Computed values

An In atom (neighbours O at 2.10, 2.15, 2.17, 2.25, 2.27 and 2.54 Å; nearest metal Ga at 3.00 Å; 3.88 Å from the defect) at an O vacancy holding one H (charge 0; as H on metal; the missing O was bonded to 1 In, 1 Ga and 1 Zn; nearest metals Ga at 1.8 Å, Zn at 2.1 Å, In at 2.5 Å, Zn at 2.7 Å and Zn at 3.2 Å) in amorphous form of InGaZnO4 was studied in HSE06 on r2SCAN geometries (remark: a learned potential made the glass; it may ionize in a larger cell; this form is never the stable one in HSE06), where its spin-up minus spin-down s-electron count in the atomic PAW sphere equals 0.006 electrons, its on-site p spin magnetisation within the PAW radius equals 0.003 electrons and its d-orbital spin population in the atom's PAW sphere equals 0.001 electrons.
The F_P defect in zinc-blende BP (charge state +1, 1 unpaired electron, off-center F, free-carrier scattering neglected, defect concentration 1×10²⁰ cm⁻³) was studied in r2SCAN + T-matrix and Boltzmann transport (remark: this method missed its lab check on dopants that give free carriers; leaves out scattering by the defect's spin or reorientation), where its LTC at 300 K with a 20 nm boundary MFP equals 23.7 W/mK, its LTC at 300 K with a 100 nm boundary MFP equals 46.1 W/mK and its LTC at 300 K with a 1000 nm boundary MFP equals 72.3 W/mK.
Within DFT-PBEsol, diffusion of the Al self-interstitial along the coincidence interface of CoAl(110) with Si-terminated 3C-SiC(111) (8:11 heterointerface supercell, azimuthal angle 12.4°, misfit strain of 3.1% and -3.3% accommodated in SiC) (remark: the same calculation in r2SCAN missed its lab check; an idealized interface; metastable, as the host can rebuild around the defect; not relaxed in its magnetic state; may depend on the cell's width; the defect's lowest form includes an antisite, and might come apart; a path might leave an antisite behind; the interface was relaxed in a higher electronic state) is found to have an excess migration barrier over bulk for the easiest direction of 0.91 eV and a migration barrier in the easiest direction minus the bulk's, plus the segregation energy of -4.08 eV.
Within transition-state theory on r2SCAN+rVV10, one HF molecule in hydrogenated a-SiCN containing 39 atom % H (Si36N22C28H54 supercell) (closest guest–host pair H···H at 1.86 Å, in one cell's bottleneck centred 2.02 Å from the nearest atom of the glass without the guest) (remark: not checked against measurements; the glass is a bond-switching model; for the intact gas, which may also react with the glass; a lower path may be missing; uncertain by an order of magnitude or more; a real film may be far more permeable) is found to have a log10 permeability coefficient (mol m⁻¹ s⁻¹ Pa⁻¹) for that cell at 200 °C, dilute gas of -12.3 and a log10 permeability coefficient (mol m⁻¹ s⁻¹ Pa⁻¹) for that cell at 400 °C, dilute gas of -12.8.
Within transition-state theory on PBEsol with r2SCAN+rVV10's prefactor, a single Cu adatom on one layer of pseudomorphic W on Ru(0001) (remark: not checked against measurements; the added element's arrangement is assumed; only a scale, as the barrier is under 3 kT) is found to have a single-path hopping rate in the most favorable direction at 250 °C of 2.1e+11 s⁻¹ and a single-path hopping rate in the most favorable direction at 400 °C of 3.4e+11 s⁻¹.
Within ωB97M-V/SMD//B3LYP-D4, ethylenediamine-assisted hydrolysis of the Si–N bond in the silicon nitride cluster model Si(NH2)3-NHSiH3 in aqueous solution (3 added explicit waters, c(etchant) = 1 mol/L, along the associative path) (remark: this method missed its lab check) is found to have an electronic energy of the product complex relative to the isolated reactants of -69.9 kJ/mol.
Within PBE0-D3(BJ)//ωB97X-D3(BJ), vapor-phase SnH(NH2) splitting into neutral SnH and NH2 fragments (remark: not checked against measurements) is found to have a D_0 of 3.11 eV.
Within LAK on r2SCAN geometries, a Zn atom (bonded to 4 O; 3.61 Å from the defect) at an O vacancy holding one H (charge -1; as H on metal; the missing O was bonded to 1 In and 3 Zn; nearest metals Zn at 1.9 Å, Zn at 2.0 Å, Zn at 2.1 Å, In at 2.1 Å and Zn at 3.0 Å) in amorphous In-Zn oxide (In:Zn = 1:3) (remark: such values missed their lab check; a learned potential made the glass; it may ionize in a larger cell; metals trap two of the electrons, and in HSE06 such forms are almost never as stable as charge +1; the sign means little, as η is near 1) is found to have a ⁶⁷Zn quadrupolar coupling constant C_Q of 15.7 MHz.
a 2-atom copper cluster supported on α-cristobalite SiO2(101) with Si-H groups at a coverage of 4.9 nm⁻² (most stable cluster geometry obtained, surface reaction not included) was studied in rev-vdW-DF2 (remark: the same calculation in r2SCAN+rVV10 missed its lab check), where its binding energy per atom relative to isolated adatoms (positive = bound) equals 1.23 eV, its reaction energy for cluster(N) → cluster(N−1) + isolated adatom, all adsorbed equals 2.46 eV, its energy per atom above the bulk-metal reference equals 2.20 eV and its Eb = (E_slab + n E_atom − E_cluster/slab)/n equals 1.39 eV.
Within optB88-vdW//rev-vdW-DF2, the reaction CF3C(O)CC(CF3)O* → CF2C(O)CC(CF3)O* + F* on Cu(111) (remark: the same calculation in rev-vdW-DF2 missed its lab check) is found to have a forward activation barrier from the adsorbed reactant of 0.91 eV.
the gas-phase reaction IrCp(vtms)(CO) → IrCp(vtms) + CO (vtms: vinyltrimethylsilane) was studied in PBE0-D3(BJ) (remark: not checked against measurements), where its bond dissociation enthalpy at 298 K equals 229.7 kJ/mol and its molar reaction entropy Δ_rS_m at 298 K and 1 bar equals 145 J/(mol K).
An In atom (bonded to 5 O; 2.63 Å from the defect) at interstitial H (charge +1; as a hydroxyl; nearest metals In at 2.6 Å, In at 2.6 Å, In at 2.6 Å, In at 3.1 Å and In at 3.5 Å) in amorphous form of In2O3 was studied in DFT (r2SCAN) (remark: not checked against measurements; a learned potential made the glass; without the cell's charged background, about 0.2 eV higher per unit of positive charge; with the core hole its sign may differ), where its ΔEB(In 1s, initial state) with respect to the pristine-film In average equals 0.23 eV and its In 1s binding energy shift without final-state effects, relative to the same atom in the absence of the defect equals 0.33 eV.
Within ωB97M-V//ωB97X-D3(BJ), the gas-phase dissociative ionization e⁻ + MoOI2 → MoI2 + O⁺ + 2 e⁻ (remark: not checked against measurements) is found to have a thermochemical onset at 0 K of 20.23 eV.
Within optB88-vdW//rev-vdW-DF2, CHNCH* → HCN* + CH* on Al/Co-terminated CoAl(110) (remark: not checked against measurements) is found to have a reaction energy at infinite separation of the adsorbed species of -1.25 eV.
Within r2SCAN+rVV10, a top Co atom (originally bonded to 5 Cl) carrying 1 TMEDA (TMEDA = tetramethylethylenediamine) on CoCl2 (10-14) surface (1.49 nm² surface cell) is found to have a Co Bader charge of 1.23 e, a Σq_Bader over the ligands of 0.20 e, a displacement of the Co atom away from the surface of 0.40 Å, a length of the shortest bond between Co and a surface atom of 2.37 Å and a number of bonds anchoring the cobalt atom to the surface that remain of 5.
the gas-phase dissociative electron attachment e⁻ + Co(CO)(NO)(CNMe) → Co(CO)(CNMe) + NO⁻ (CNMe: methyl isocyanide) was studied in B2GP-PLYP-D3(BJ)//ωB97X-D3(BJ) (remark: not checked against measurements; the double hybrid and the other functionals disagree; spin-contaminated), where its thermochemical onset at 0 K equals 0.55 eV.